formula; symmetry; case; theory; remark; result
a-Si3N4 slab terminated by NH2 (4.3 nm⁻²) and NH (4.3 nm⁻²); -; "(cyclopentadienyl)tris(dimethylamido)hafnium adsorbed on a full inhibitor layer of acetylacetone (enol) (bound by Hacac + NH2* → C5H7O2* + NH3; 3.4 per nm²), less one molecule per cell,, 1.16 nm² supercell"; transition-state theory on ωB97M-V//r²SCAN+rVV10; "not checked against measurements; one patch of a glass that a learned potential made; the slab has a lower form; with estimated vibrations"; "activation energy of non-dissociative desorption at 250 °C (Arrhenius) 0.94 eV; decadic logarithm of the molecular desorption rate constant in s⁻¹ at 150 °C 7.8; decadic logarithm of the molecular desorption rate constant in s⁻¹ at 250 °C 10.0; decadic logarithm of the molecular desorption rate constant in s⁻¹ at 350 °C 11.5"
amorphous InGaZnO4 of low density (5.24 g/cm³); -; "O atom (bonded to 1 In, 1 Ga and 1 Zn; 3.04 Å from the defect) at interstitial H (charge -1; as H on metal; nearest metals In at 1.8 Å, In at 2.9 Å, Zn at 3.3 Å, In at 3.4 Å and Zn at 3.5 Å)"; HSE06 on r²SCAN geometries; "such values missed their lab check; a learned potential made the glass; usually not the lowest form at this charge"; C_Q(¹⁷O) 5.06 MHz
gallium nitride; -; F_i–F_i complex, charge -1, spin 1/2, about Cs symmetry, nucleus: Ga with 4 N at 1.96 to 1.97 Å, 2.46 Å from the atom with the most spin; HSE06; the isotropic part lacks core polarization; "smallest-magnitude principal value of the ⁶⁹Ga hyperfine tensor -80.0 MHz; ⁶⁹Ga A-tensor eigenvalue of intermediate magnitude -87.5 MHz; gallium-69 hyperfine parameter along the principal axis of strongest coupling -87.5 MHz"
wurtzite AlN; P63mc; Ta on Al's site, charge +2, no free-carrier scattering, 1e20 defects/cm³; PBEsol (partly with r²SCAN force constants) + T-matrix and Boltzmann transport; "the same calculation in r2SCAN missed its lab check on dopants that give free carriers; the defect's scattering is probably a little low"; "mean phonon-defect scattering rate at 2 THz (force-constant perturbation only) 0.49 ns⁻¹; mean phonon-defect scattering rate at 3 THz (force-constant perturbation only) 2.7 ns⁻¹; mean phonon-defect scattering rate at 4 THz (force-constant perturbation only) 8.8 ns⁻¹; mean phonon-defect scattering rate at 6 THz (force-constant perturbation only) 51 ns⁻¹; mean phonon-defect scattering rate at 8 THz (force-constant perturbation only) 47 ns⁻¹; mean phonon-defect scattering rate at 12 THz (force-constant perturbation only) 60 ns⁻¹"
Ni-terminated δ-Ni2Si(100) with S substituted for one Ni atom 0.7 Å below the surface; -; cell edges b₀ < a₀ < c₀, S sits off the site in the optimized structure; r²SCAN+rVV10 on rescaled rev-vdW-DF2 geometries; "the same calculation in rev-vdW-DF2 missed its lab check on pure metals; the clean slab may be magnetic; run without spin, though it may be magnetic; metastable, as the impurity lies lower away from the site"; substitutional formation energy (S from H2S(g) − H2(g), Ni to ferromagnetic solid Ni) -0.09 eV
SrTiO3 with an amorphous structure; -; reaction Ti-O + H2O → Ti-OH + H-O of one molecule with one Ti-O bond, single site picked for low TS energy, d(Ti–O) = 1.76 Å, attacked Ti coordination 5 O, leaving O coordination 1 Ti + 2 Sr, angles to the bond at that O = 96°, 141°; PBE0-D3(BJ) on r²SCAN+rVV10 geometries; "the same calculation in r2SCAN+rVV10 missed its lab check on reaction energies; a learned potential made the glass; other bonds change too; the search is unsure in glasses with a metal; the attacked bond doesn't fully break"; ΔEr with respect to the isolated gas molecule and the empty glass host (exothermic if < 0) -0.95 eV
fluorinated monoclinic ZrO2(-111) surface at a F coverage of 18.0 nm⁻²; -; reaction Zr* + 4 F* + 2 HCOOH(g) → Zr vacancy + ZrF2(HCOO)2(g) + 2 HF(g) at a top Zr atom (originally bonded to already come out onto the surface, 6.4 Å from its site, and has 6 F), reconstructed surface, 1.33 nm² cell; RPBE//r²SCAN+rVV10; "r2SCAN+rVV10 missed its lab check on which materials etch; the surface has many rebuilt forms, and lower ones may exist; the surface is metastable, as it has a lower form"; total reaction energy per atom removed 1.78 eV
glassy Ga2O3; -; "Ga atom (bonded to 4 O; 3.16 Å from the defect) at an O vacancy holding one H (charge -1; as H on metal; the missing O was bonded to 3 Ga; nearest metals Ga at 1.7 Å, Ga at 1.9 Å, Ga at 2.3 Å, Ga at 3.4 Å and Ga at 3.6 Å)"; LAK on r²SCAN geometries; "such values missed their lab check; a learned potential made the glass; metals trap two of the electrons, and in HSE06 such forms are almost never as stable as charge +1; the sign means little, as η is near 1"; ⁷¹Ga QCC (C_Q) -17.3 MHz
2H-MoSe2 (space group P63/mmc) with V replacing 2% of the Mo atoms (3.2×10²⁰ cm⁻³); -; layered bulk, periodic dopants (q = 0), undoped r2SCAN+rVV10 cell, w/o SOC; TASK on r²SCAN+rVV10 geometries; not checked against measurements; EV − EF (undoped host with the same number of holes in jellium) 0.190 eV
gaseous tetraethoxohafnium (Hf(OEt)4); -; "O atom (bonded to C and Hf; one of 4 alike), isolated, in vacuum"; r²SCAN+rVV10; -; "O–C bond length 1.40 angstrom; O–Hf bond length 1.92 angstrom"
aqueous cleavage of the B-O bond of B(OH)2-OPO(OH)2 (a cluster model of borophosphosilicate glass) by OH⁻; -; plus 3 explicit H2O, etchant conc. 1 M, proceeding associatively; DLPNO-CCSD(T)/CBS//B3LYP-D4 plus ωB97M-V/SMD solvation; "this method missed its lab check; the change with temperature is unreliable"; decadic logarithm of the Eyring–Polanyi rate per bond in s⁻¹ at 80 °C with etchant at 1 mol dm⁻³ 8.8
SiH4* → SiH3* + H* on Si-terminated C54-TiSi2(111) with 7.3 Cl/nm² preadsorbed; -; surface cell area 1.36 nm²; optB88-vdW//rev-vdW-DF2; "the same calculation in rev-vdW-DF2 missed its lab check on clean surfaces' barriers; the surface itself rearranges; the layer rearranges into a lower form than its reference; an adsorbed state may be short-lived; the layer has a lower arrangement that the search missed; counts from the reactant's rearranged layer; the top may be too high, as its layer is in a higher form than the reactant's; may include a further rebuilding of the surface"; reverse activation barrier from the separately adsorbed products 1.23 eV
alpha-aluminum oxide; R-3c; V_O–H_i complex, charge 0, spin 1/2, about C1 symmetry, nucleus: O with 4 Al at 1.80 to 2.02 Å, 2.02 Å from the atom with the most spin; PBEsol on HSE06 geometries; this charge is never the stable one; "isotropic part of the ¹⁷O hyperfine tensor -130 MHz; b(¹⁷O) in A∥ = a + 2b -10.2 MHz; nuclear quadrupole coupling constant of ¹⁷O 1.97 MHz; integrated spin magnetization in the atom's Voronoi volume 0.081 electrons"
gaseous Mo(SiCl(OSiH3)2)Cl4; -; -; ωB97X-D3(BJ); -; total dipole moment 2.67 D
intermediate in the aqueous oxidation of the Si-Si bond of SiH2(OH)-SiH3 (a cluster model of silicon) by peracetic acid; -; "3 further explicit waters, etchant at 1 mol/L, multistep oxidation; at this point: adduct"; ωB97M-V/SMD//B3LYP-D4; -; "WBI(Si–Si_leaving) 0.89; net atomic charge of the silicon centre from intrinsic atomic orbitals 0.93 e; IAO charge on the leaving Si 0.30 e"
the reaction CH3C(NH)NH2* → CH3C(N)NH2* + H* on Al/Co-terminated CoAl(110); -; -; optB88-vdW//rev-vdW-DF2; the same calculation in rev-vdW-DF2 missed its lab check; "forward activation barrier from the adsorbed reactant 0.49 eV; transition-state energy referenced to the vapour-phase reactant -1.22 eV"
formation of [Zn(C3H4N2)(H2O)5]²⁺ from [Zn(H2O)6]²⁺ and C3H4N2 in aqueous solution with release of H2O; -; ligand, in any protonation state: imidazole; ωB97M-V/SMD//B3LYP-D4 with 12 explicit outer waters plus a DLPNO-CCSD(T) correction found without them; "the same calculation in ωB97M-V/SMD missed its lab check; the method's mean absolute error on like measurements is 2.3 log units"; lg K for complex formation at 25 °C 4.5
the gas-phase dissociative ionization e⁻ + AlF3(PMe3) → AlF3 + PMe3⁺ + 2 e⁻; -; -; B2GP-PLYP-D3(BJ)//ωB97X-D3(BJ); not checked against measurements; thermochemical onset at 0 K 9.24 eV
sandwich of non-crystalline SiO2 between molybdenum (110) slabs enriched in oxygen by 1.8 atoms per nm²; -; "Mo atom (bonded to 1 O at 2.16 Å and 8 Mo at 2.56 to 3.14 Å; in the electrode's outer plane) in a stack"; r²SCAN ΔSCF; "atoms' shifts narrowly missed their lab check; one small model of the interface; the stack has a lower, rebuilt form"; "XPS binding energy of Mo 3d5/2 with respect to the Fermi level, calibrated to a single experimental line 227.90 eV; ΔEB(Mo 3d) relative to the mean line inside the electrode -0.17 eV"
product complex of the gas-phase silylation Hf(N(CH3)2)4 + SiH4 → Hf(N(CH3)2)3(SiH3) + HN(CH3)2; -; S = 0; r²SCAN-D4//ωB97X-D3(BJ); not checked against measurements; H(298 K) − ΣH(free reactants, 298 K) 17.9 kJ mol⁻¹
reaction Ru(cymene)(chd)(g) + 5/2 CH3OH(g) → Ru(s) + 8 C2H4(g) + 5/2 CO(g); -; chd: 1,3-cyclohexadiene, cymene: p-cymene; rev-vdW-DF2; this method missed its lab check, putting depositions too far uphill; "ΔE_elec of reaction 6.90 eV; reaction free energy at 200 °C with each gas at 1 bar 0.58 eV; reaction free energy at 300 °C with each gas at 1 bar -0.58 eV; reaction free energy at 400 °C with each gas at 1 bar -1.73 eV"
1T-PtS2 bilayer in the AA (AbC AbC) configuration; -; bottom-up stacking notation, uppercase anions; rev-vdW-DF2; not checked against measurements; "E_VBM − E_vac (top side) -5.838 eV; energy of the conduction band bottom with the top-side vacuum level set to zero -5.001 eV"
CHCCH adsorbed on the Rh(111) surface; -; -; rev-vdW-DF2; -; "shortest C-Rh distance (adsorbate C, surface Rh) 2.03 angstrom; d(C–H) in the adsorbate 1.09 angstrom; length of the C–C bond in the adsorbed state 1.38 angstrom"
amorphous HfO2 with 6.7 F per nm²; -; reaction Hf* + 4 F* + 4 SiI4(g) → Hf vacancy + HfI4(g) + 4 SiFI3(g) at a top Hf atom (originally bonded to 5 F and 1 O), 1.19 nm² cell; ωB97M-V//r²SCAN+rVV10; "r2SCAN+rVV10 missed its lab check on which materials etch; one patch of a glass that a learned potential made; the surface is metastable, as it has a lower form"; total reaction energy per atom removed 3.55 eV
one Mn atom on free-standing monolayer 1H-WSe2 with two neighbouring Se vacancies in the upper face; -; where it lands from above; r²SCAN+rVV10; this method missed its lab check; height above the mid-plane of the sheet 1.83 angstrom
initial complex formed between Rh(CH2CHCH2)(CO) and H2O in the gas phase before the oxidative-addition step that yields RhH(CH2CHCH2)(OH)(CO); -; S = 0; PW6B95-D3(BJ)//ωB97X-D3(BJ); not checked against measurements; H(298 K) − ΣH(free reactants, 298 K) -59.2 kJ mol⁻¹
clean (100) surface of tungsten; -; one impact of a neutral 15 eV He atom, incident along the normal, on a line that passes 0.53 Å from W at the top and 1.73 Å from W 1.5 Å below the top, slab at 0 K; r²SCAN molecular dynamics; "the error in the total energy is over a tenth of the energy lost; one trajectory, not a mean"; "kinetic energy of the retained atoms at the end of the 96 fs run 0.29 eV; potential-energy increase ΔEp in the final frame, at 96 fs 0.57 eV; energy transferred to the surrounding solid, modelled by damping, over the full 96 fs trajectory 0.01 eV"
NH3 adsorbed on TiN(111), with a full layer of O in the places of the next N, and H on one O in three; -; coverage 1.08 per nm², intact; r²SCAN+rVV10; an idealized termination; "q_ads (Bader, net) 0.09 e; work function shift upon adsorption -0.62 eV"
α-quartz silica; P3221; B_Si–Zr_Si complex, charge -1, atom: Zr with 4 O at 1.89 to 1.97 Å, part of the defect; r²SCAN; -; ground-state partial charge on zirconium from Bader analysis 2.61 e
pair of neutral Li and Zr atoms in vacuum; -; lowest-energy state found, with respect to the isolated atoms; scalar-relativistic ωB97M-V; not checked against measurements; pair interaction energy at an interatomic distance of 2.4 Å -0.552 eV
amorphous In-Ga-Zn oxide (In:Ga:Zn = 4:2:3); -; "O atom (bonded to 1 In and 2 Ga; 3.26 Å from the defect) at an O vacancy (charge +2; the missing O was bonded to 1 Ga and 2 Zn; nearest metals Zn at 2.0 Å, Ga at 2.1 Å, Zn at 2.3 Å, In at 3.5 Å and Ga at 3.6 Å)"; r²SCAN; "not checked against measurements; a learned potential made the glass; without the cell's charged background, about 0.2 eV higher per unit of positive charge; with the core hole its sign may differ"; "O 1s binding energy shift in the initial-state approximation, relative to the O mean in the pristine film 0.69 eV; change in the atom's initial-state O 1s binding energy on introducing the defect 0.00 eV"
Ir(CH2CHCH2)2* ⟶ Ir(CH2CHCH2)(CH2CCH2)* + H* at the Si-terminated (011) facet of IrSi (lattice constants b < a < c); -; -; harmonic transition-state theory on RPBE//rev-vdW-DF2; -; "log10 of the forward rate constant in s⁻¹ at 200 °C 4.1; log10 of the forward rate constant in s⁻¹ at 300 °C 5.8; log10 of the forward rate constant in s⁻¹ at 400 °C 6.9; common logarithm of the rate constant of the back reaction in s⁻¹ per site, at 300 °C and unit coverages 2.0"